First-principles data

Compound	Case	Functional	Remark	Result
amorphous phase of In-Ga-Zn-O with 2:1:1 cation stoichiometry	O atom (bonded to 2 In and 2 Zn; 2.68 Å from the defect) at an O vacancy (charge 0; the missing O was bonded to 2 In, 1 Ga and 1 Zn; nearest metals Ga at 2.2 Å, Zn at 2.2 Å, In at 2.3 Å, In at 2.6 Å and In at 3.0 Å)	LAK on r2SCAN geometries	such values missed their lab check; a learned potential made the glass; includes a lasting rearrangement of the glass	quadrupole coupling C_Q of ¹⁷O 2.22 MHz
amorphous Si3N4 with 4.3 F and 4.3 NH per nm²	etch step (*N)3SiF + H(g) → (*N)2SiHF + *N• (H• breaking the Si-N back bond, from the Si side), at a site with one Si that starts bonded to F at 1.58, N at 1.73, N at 1.77 and N at 1.80 Å, whose 1.80 Å bond breaks, 1.16 nm² cell	rev-vdW-DF2//r2SCAN+rVV10	not checked against measurements; one patch of a glass that a learned potential made; one site of one small amorphous model; the surface is metastable, as it has a lower form	adsorption energy before reaction (negative if bound) -0.27 eV
amorphous gallium zinc oxide with an atomic Ga:Zn ratio of 5:1	Ga atom (bonded to 4 O; 3.83 Å from the defect) at interstitial H (charge -1; as a hydroxyl; nearest metals Ga at 2.5 Å, Zn at 2.5 Å, Ga at 2.6 Å, Ga at 2.7 Å and Ga at 2.9 Å)	HSE06 on r2SCAN geometries	such values missed their lab check; a learned potential made the glass; metals trap two of the electrons	quadrupole coupling C_Q of ⁷¹Ga 16.6 MHz
gaseous Rh(OMe)2	name: dimethoxorhodium	G0W0@ωB97X-D3(BJ)//ωB97X-D3(BJ)	not checked against measurements	binding energy of occupied level 7 (counted from the highest, with levels of like energy grouped) 10.6 eV; binding energy of occupied level 8 (counted from the highest, with levels of like energy grouped) 10.8 eV; binding energy of occupied level 9 (counted from the highest, with levels of like energy grouped) 12.1 eV; binding energy of occupied level 10 (counted from the highest, with levels of like energy grouped) 13.2 eV; binding energy of occupied level 11 (counted from the highest, with levels of like energy grouped) 14.8 eV; binding energy of occupied level 12 (counted from the highest, with levels of like energy grouped) 15.3 eV